{"compound": "BaAgAuSnSe₄", "space_group": "C2", "system": "neutral vacant tin site (Va_{Sn}), vs. pure elements, 32 atoms/cell", "method": "r2SCAN+rVV10", "remark": "doubtful", "formation energy E_f [eV]": 4.08}
{"compound": "Mg₂Pt₅Sb", "space_group": "Pbam", "system": "neutral vacant platinum site (Va_{Pt}) (site 2 of 3), vs. pure elements, 32 atoms/cell", "method": "r2SCAN+SOC", "remark": "doubtful: it includes the strain energy of another functional's geometry", "formation energy E_f [eV]": 0.93}
{"compound": "Zr₆C₃O₂", "space_group": "C2/m", "system": "neutral vacant zirconium site (Va_{Zr}) (site 2 of 2), vs. pure elements, 33 atoms/cell", "method": "SevenNet-0 (machine-learned potential)", "formation energy E_f [eV]": 3.59}
{"compound": "HfTiV₈Si₆", "space_group": "C2", "system": "neutral vacant vanadium site (Va_{V}), vs. pure elements, 32 atoms/cell", "method": "DFT-PBEsol", "formation energy E_f [eV]": 2.86}
{"compound": "Cu₂MnSiS₄", "space_group": "I4̄2m", "system": "neutral vacant manganese site (Va_{Mn}), vs. pure elements, 32 atoms/cell", "method": "DFT-r2SCAN", "formation energy E_f [eV]": 2.64}
{"compound": "TaV₂Mn₃", "space_group": "P4/mmm", "system": "neutral boron at an interstitial site (Bᵢ), vs. pure elements, 24 atoms/cell", "method": "DFT-PBEsol", "formation energy E_f [eV]": 1.68}
{"compound": "Hf₈C₂N₃", "space_group": "C2/m", "system": "neutral vacant hafnium site (Va_{Hf}) (next to 2 C and 2 N), vs. pure elements, 26 atoms/cell", "method": "DFT-PBEsol", "formation energy E_f [eV]": 5.00}
{"compound": "ZrNi3Ge2Si2", "space_group": "Pm", "system": "neutral Si-on-Ge antisite (6-fold site), 32-atom cell, from the pure elements", "method": "DFT (LDA)", "remark": "doubtful: it includes the strain energy of another functional's geometry", "formation energy E_f [eV]": -0.52}
{"compound": "Au₂Cu₃InSn₆", "space_group": "R3̄", "system": "neutral vacant copper site (Va_{Cu}) (next to 1 Au, 1 In and 6 Sn), vs. pure elements, 24 atoms/cell", "method": "DFT-r2SCAN", "formation energy E_f [eV]": 0.12}
{"compound": "YZnAsO", "space_group": "R3̄m", "system": "neutral interstitial oxygen (Oᵢ), vs. pure elements, 32 atoms/cell", "method": "MACE-MPA-0 (machine-learned potential)", "formation energy E_f [eV]": -2.50}
{"compound": "W₃MoS₃Te₅", "space_group": "P1", "system": "neutral vacant sulfur site (Va_{S}) (site 3 of 3), vs. pure elements, 24 atoms/cell", "method": "LAK", "remark": "doubtful: it includes the strain energy of another functional's geometry", "formation energy E_f [eV]": 3.42}
{"compound": "Ta₆NbN₇", "space_group": "Amm2", "system": "neutral interstitial nitrogen (Nᵢ), vs. pure elements, 28 atoms/cell", "method": "vdW-DF3-opt2", "remark": "doubtful: it includes the strain energy of another functional's geometry", "formation energy E_f [eV]": 4.92}
{"compound": "ZrNi5Si", "space_group": "P4/mmm", "system": "neutral Ni-on-Si antisite, 28-atom cell, from the pure elements", "method": "DFT-HSE06", "remark": "doubtful: it includes the strain energy of another functional's geometry", "formation energy E_f [eV]": 2.82}
{"compound": "Sn₅S₆Se₄", "space_group": "P3̄m1", "system": "neutral vacant sulfur site (Va_{S}) (site 1 of 3), vs. pure elements, 45 atoms/cell", "method": "PET-OMAD-S+D3(BJ) (machine-learned potential)", "formation energy E_f [eV]": 1.75}
{"compound": "LaIr₃Zn₂", "space_group": "P6/mmm", "system": "neutral boron at an interstitial site (Bᵢ), vs. pure elements, 36 atoms/cell", "method": "DFT-HSE06", "remark": "doubtful: it includes the strain energy of another functional's geometry", "formation energy E_f [eV]": -0.39}
{"compound": "In₂Ga₃As₄Sb", "space_group": "I4̄m2", "system": "neutral antisite antimony on the gallium sublattice (Sb_{Ga}) (site 2 of 2), vs. pure elements, 30 atoms/cell", "method": "DFT (LDA)", "remark": "doubtful: it includes the strain energy of another functional's geometry", "formation energy E_f [eV]": 2.03}
{"compound": "Ti₂Rh₉Cu", "space_group": "P4/mmm", "system": "neutral vacant rhodium site (Va_{Rh}) (site 4 of 4), vs. pure elements, 48 atoms/cell", "method": "PET-MAD-S 1.6 (machine-learned potential)", "formation energy E_f [eV]": 1.95}
{"compound": "CuAsO₄", "space_group": "I4̄", "system": "neutral antisite copper on the arsenic sublattice (Cu_{As}), vs. pure elements, 24 atoms/cell", "method": "DFT-PBEsol", "formation energy E_f [eV]": 5.64}
{"compound": "In₇P₃AsSb₃", "space_group": "Cm", "system": "neutral antisite phosphorus on the indium sublattice (P_{In}) (site 6 of 7), vs. pure elements, 42 atoms/cell", "method": "DFT-r2SCAN", "formation energy E_f [eV]": 2.58}
{"compound": "CsIn₃", "space_group": "F222", "system": "neutral vacant cesium site (Va_{Cs}) (16-fold site), supercell of 24 atoms, under indium-rich conditions", "method": "DFT (LDA)", "remark": "doubtful: it includes the strain energy of another functional's geometry", "formation energy E_f [eV]": 0.77}
{"compound": "AuSn₄Sb₃", "space_group": "Pmn2₁", "system": "neutral antisite gold on the tin sublattice (Au_{Sn}) (site 1 of 3), vs. pure elements, 32 atoms/cell", "method": "DFT-HSE06", "remark": "doubtful: it includes the strain energy of another functional's geometry", "formation energy E_f [eV]": 0.28}
{"compound": "La₃Pt₈Zn", "space_group": "Cm", "system": "neutral antisite platinum on the lanthanum sublattice (Pt_{La}) (next to 1 La, 12 Pt and 3 Zn), vs. pure elements, 36 atoms/cell", "method": "DFT-r2SCAN", "formation energy E_f [eV]": 2.81}
{"compound": "BaSrAl₄", "space_group": "F4̄3m", "system": "neutral vacant aluminum site (Va_{Al}), vs. pure elements, 24 atoms/cell", "method": "vdW-DF2", "formation energy E_f [eV]": 0.70}
{"compound": "HfTi₃C₂", "space_group": "P6₃/mmc", "system": "neutral interstitial carbon (Cᵢ), vs. pure elements, 48 atoms/cell", "method": "DFT-r2SCAN", "remark": "doubtful: the cells may differ in a second way, such as a distortion that only some of them made, so their differences needn't come from the stated change", "formation energy E_f [eV]": -2.32}
{"compound": "MnSn₄", "space_group": "Fmmm", "system": "neutral interstitial manganese (Mnᵢ), supercell of 30 atoms, under manganese-rich conditions", "method": "DFT-r2SCAN", "remark": "doubtful: it includes the strain energy of another functional's geometry", "formation energy E_f [eV]": 0.14}
{"compound": "In₃Se₂S₂", "space_group": "R3m", "system": "neutral interstitial indium (Inᵢ), vs. pure elements, 28 atoms/cell", "method": "r2SCAN+rVV10", "formation energy E_f [eV]": -0.37}
{"compound": "PdCu", "space_group": "R3̄m", "system": "neutral vacant palladium site (Va_{Pd}), supercell of 32 atoms, under palladium-rich conditions", "method": "r2SCAN+rVV10", "formation energy E_f [eV]": 1.71}
{"compound": "Ta₅Mo₄Fe", "space_group": "P4/mmm", "system": "neutral vacant iron site (Va_{Fe}), vs. pure elements, 40 atoms/cell", "method": "DFT-PBEsol", "formation energy E_f [eV]": 2.37}
{"compound": "La2Pd6Zn", "space_group": "P-3m1", "system": "neutral B interstitial, 27-atom cell, from the pure elements", "method": "SOGGA11", "remark": "doubtful: it includes the strain energy of another functional's geometry", "formation energy E_f [eV]": 0.90}
{"compound": "Al4PAs3", "space_group": "I-42m", "system": "neutral Al-on-P antisite, 64-atom cell, from the pure elements", "method": "SCAN+rVV10", "remark": "doubtful: it includes the strain energy of another functional's geometry", "formation energy E_f [eV]": 4.47}
{"compound": "RhIn₅", "space_group": "Pmma", "system": "neutral vacant indium site (Va_{In}) (site 1 of 4), supercell of 24 atoms, under rhodium-rich conditions", "method": "DFT-PBEsol", "formation energy E_f [eV]": 0.84}
{"compound": "Cd₄Hg₃Se₂Te₅", "space_group": "P1", "system": "neutral vacant cadmium site (Va_{Cd}) (site 4 of 4), vs. pure elements, 28 atoms/cell", "method": "DFT-PBEsol", "formation energy E_f [eV]": 2.21}